[HSE06 hybrid DFT] Ba2AgCuSb2 (P-6m2, no. 187): electron effective mass = 0.27 m_e